Q: What does r2SCAN+rVV10 give for Mo3WTe2Se4S2 [P3m1, trigonal]?
A: The 5p-projected electron count per Te site in the occupied bands is 4.1, the band center ε_5p − E_F of occupied Te states is -3.46 eV, the 4p-projected electron count per Se site in the occupied bands is 4.2, the band center ε_4p − E_F of occupied Se states is -3.81 eV, the 3p-projected electron count per S site in the occupied bands is 4.3 and the band center ε_3p − E_F of occupied S states is -4.36 eV.

Task: estimate the r²SCAN result for Y2Ni4IrAs3 [P-4m2].
Answer: 4s-projected electron count per As site in the occupied bands 1.6, band center ε_4s − E_F of occupied As states -12.38 eV, 4p-projected electron count per As site in the occupied bands 3.8 and band center ε_4p − E_F of occupied As states -4.72 eV

Task: estimate the r²SCAN result for InZn3Pt4La2 [P-4m2, tetragonal].
Answer: 3d-projected electron count per Zn site in the occupied bands 9.9, band center ε_3d − E_F of occupied Zn states -7.39 eV, 5s-projected electron count per In site in the occupied bands 1.3, band center ε_5s − E_F of occupied In states -6.03 eV, 5p-projected electron count per In site in the occupied bands 2.3 and band center ε_5p − E_F of occupied In states -3.41 eV

Q: What does r²SCAN give for GaMg2LaGe [I4mm, tetragonal]?
A: The 5d-projected electron count per La site in the occupied bands is 2.3, the band center ε_5d − E_F of occupied La states is -2.08 eV, the 4f-projected electron count per La site in the occupied bands is 0.1, the band center ε_4f − E_F of occupied La states is -1.50 eV, the 4s-projected electron count per Ga site in the occupied bands is 1.3 and the band center ε_4s − E_F of occupied Ga states is -6.52 eV.

Task: estimate the r²SCAN result for PdRuTi2 [P4/mmm, tetragonal].
Answer: 3d-projected electron count per Ti site in the occupied bands 2.8, band center ε_3d − E_F of occupied Ti states -2.54 eV, 4d-projected electron count per Ru site in the occupied bands 7.4, band center ε_4d − E_F of occupied Ru states -3.00 eV, 4d-projected electron count per Pd site in the occupied bands 9.2 and band center ε_4d − E_F of occupied Pd states -4.36 eV

Task: estimate the r2SCAN+rVV10 result for BiSrNa [P-62m, hexagonal].
Answer: 6s-projected electron count per Bi site in the occupied bands 1.8, barycentre of the filled part of the Bi 6s band referenced to the valence band edge E_v -9.82 eV, 6p-projected electron count per Bi site in the occupied bands 4.9 and barycentre of the filled part of the Bi 6p band referenced to the valence band edge E_v -1.23 eV

Task: estimate the r²SCAN result for Y5Ga6 [Cmmm].
Answer: 4d-projected electron count per Y site in the occupied bands 1.9, band center ε_4d − E_F of occupied Y states -1.62 eV, 4s-projected electron count per Ga site in the occupied bands 1.0, band center ε_4s − E_F of occupied Ga states -6.45 eV, 4p-projected electron count per Ga site in the occupied bands 2.4 and band center ε_4p − E_F of occupied Ga states -2.12 eV

Task: estimate the r²SCAN result for Zr3Pd2In [P4/mmm].
Answer: 4d-projected electron count per Zr site in the occupied bands 3.0, band center ε_4d − E_F of occupied Zr states -2.06 eV, 4d-projected electron count per Pd site in the occupied bands 9.2, band center ε_4d − E_F of occupied Pd states -3.84 eV, 5s-projected electron count per In site in the occupied bands 1.1 and band center ε_5s − E_F of occupied In states -6.01 eV

Task: estimate the r²SCAN result for PbAm2O2 [I4/mmm].
Answer: 5f-projected electron count per Am site in the occupied bands 6.4, band center ε_5f − E_F of occupied Am states -0.83 eV, 2p-projected electron count per O site in the occupied bands 4.6 and band center ε_2p − E_F of occupied O states -4.59 eV

Q: What does r²SCAN give for TaIn2BiO8 [Cmmm, orthorhombic]?
A: The 5p-projected electron count per In site in the occupied bands is 0.7, the barycentre of the filled part of the In 5p band referenced to the valence band edge E_v is -3.29 eV, the 5d-projected electron count per Ta site in the occupied bands is 2.2, the barycentre of the filled part of the Ta 5d band referenced to the valence band edge E_v is -3.62 eV, the 2p-projected electron count per O site in the occupied bands is 4.9 and the barycentre of the filled part of the O 2p band referenced to the valence band edge E_v is -2.26 eV.

Q: What does r²SCAN give for MoCs2IO4F5 [Cmc21, orthorhombic]?
A: The 2p-projected electron count per O site in the occupied bands is 4.8, the barycentre of the filled part of the O 2p band referenced to the valence band edge E_v is -1.76 eV, the 2p-projected electron count per F site in the occupied bands is 5.6 and the barycentre of the filled part of the F 2p band referenced to the valence band edge E_v is -2.48 eV.

Task: estimate the r²SCAN result for IrPd12Pt3 [P4/mmm].
Answer: 5d-projected electron count per Ir site in the occupied bands 7.8, band center ε_5d − E_F of occupied Ir states -2.82 eV, 4d-projected electron count per Pd site in the occupied bands 9.2, band center ε_4d − E_F of occupied Pd states -2.77 eV, 5d-projected electron count per Pt site in the occupied bands 9.0 and band center ε_5d − E_F of occupied Pt states -2.95 eV

Q: What does r²SCAN give for Ti5Ge2Sb2 [Cmce, orthorhombic]?
A: The 3d-projected electron count per Ti site in the occupied bands is 3.0, the band center ε_3d − E_F of occupied Ti states is -1.82 eV, the 4s-projected electron count per Ge site in the occupied bands is 1.4, the band center ε_4s − E_F of occupied Ge states is -9.43 eV, the 4p-projected electron count per Ge site in the occupied bands is 3.2 and the band center ε_4p − E_F of occupied Ge states is -3.46 eV.

Q: What does r2SCAN+rVV10 give for C9H10ClNO3S [P-1]?
A: The 2p-projected electron count per C site in the occupied bands is 2.8, the barycentre of the filled part of the C 2p band referenced to the valence band edge E_v is -4.39 eV, the 1s-projected electron count per H site in the occupied bands is 0.7, the barycentre of the filled part of the H 1s band referenced to the valence band edge E_v is -5.26 eV, the 2p-projected electron count per O site in the occupied bands is 4.7 and the barycentre of the filled part of the O 2p band referenced to the valence band edge E_v is -3.37 eV.

Q: What does r²SCAN give for Ca2ScSbO6 [P21/c]?
A: The 2p-projected electron count per O site in the occupied bands is 5.2 and the barycentre of the filled part of the O 2p band referenced to the valence band edge E_v is -1.60 eV.

Q: What does r²SCAN give for Ca3(BO3)P [P63/mmc]?
A: The 2p-projected electron count per B site in the occupied bands is 1.0, the barycentre of the filled part of the B 2p band referenced to the valence band edge E_v is -5.72 eV, the 3p-projected electron count per P site in the occupied bands is 5.0, the barycentre of the filled part of the P 3p band referenced to the valence band edge E_v is -0.48 eV, the 2p-projected electron count per O site in the occupied bands is 5.2 and the barycentre of the filled part of the O 2p band referenced to the valence band edge E_v is -4.17 eV.

Task: estimate the r2SCAN+rVV10 result for Hg2KCsSb2 [P-3m1, trigonal].
Answer: 5s-projected electron count per Sb site in the occupied bands 1.8, band center ε_5s − E_F of occupied Sb states -9.03 eV, 5p-projected electron count per Sb site in the occupied bands 4.4 and band center ε_5p − E_F of occupied Sb states -1.92 eV

Q: What does r2SCAN+rVV10 give for Cu2Bi2CaO4Te2 [I4/mmm, tetragonal]?
A: The 6s-projected electron count per Bi site in the occupied bands is 1.6, the band center ε_6s − E_F of occupied Bi states is -8.44 eV, the 6p-projected electron count per Bi site in the occupied bands is 1.6, the band center ε_6p − E_F of occupied Bi states is -3.34 eV, the 3d-projected electron count per Cu site in the occupied bands is 9.7 and the band center ε_3d − E_F of occupied Cu states is -2.84 eV.

Task: estimate the r²SCAN result for ZnSr2Ge3 [P63/mmc, hexagonal].
Answer: 3d-projected electron count per Zn site in the occupied bands 10, band center ε_3d − E_F of occupied Zn states -7.67 eV, 4s-projected electron count per Ge site in the occupied bands 1.6, band center ε_4s − E_F of occupied Ge states -8.73 eV, 4p-projected electron count per Ge site in the occupied bands 3.5 and band center ε_4p − E_F of occupied Ge states -2.73 eV

Q: What does r²SCAN give for Ni8Al2Sb [C2/m]?
A: The 5p-projected electron count per Sb site in the occupied bands is 3.6 and the band center ε_5p − E_F of occupied Sb states is -5.27 eV.

Task: estimate the r²SCAN result for ZrAs2 [P4/nmm, tetragonal].
Answer: 4d-projected electron count per Zr site in the occupied bands 3.0, band center ε_4d − E_F of occupied Zr states -2.88 eV, 4s-projected electron count per As site in the occupied bands 1.6, band center ε_4s − E_F of occupied As states -11.00 eV, 4p-projected electron count per As site in the occupied bands 3.5 and band center ε_4p − E_F of occupied As states -3.31 eV

Q: What does r2SCAN+U give for UBaNa2F8 [P1, triclinic]?
A: The 2p-projected electron count per F site in the occupied bands is 5.6 and the barycentre of the filled part of the F 2p band referenced to the valence band edge E_v is -4.32 eV.

Q: What does r²SCAN give for NaCaVO4 [Cmcm]?
A: The 3d-projected electron count per V site in the occupied bands is 3.0, the barycentre of the filled part of the V 3d band referenced to the valence band edge E_v is -2.76 eV, the 2p-projected electron count per O site in the occupied bands is 5.0 and the barycentre of the filled part of the O 2p band referenced to the valence band edge E_v is -1.65 eV.

Task: estimate the r²SCAN result for AgIrRb2H6 [P-3m1, trigonal].
Answer: 4p-projected electron count per Rb site in the occupied bands 6.0, barycentre of the filled part of the Rb 4p band referenced to the valence band edge E_v -10.32 eV, 5d-projected electron count per Ir site in the occupied bands 8.1, barycentre of the filled part of the Ir 5d band referenced to the valence band edge E_v -1.47 eV, 4d-projected electron count per Ag site in the occupied bands 9.9 and barycentre of the filled part of the Ag 4d band referenced to the valence band edge E_v -2.47 eV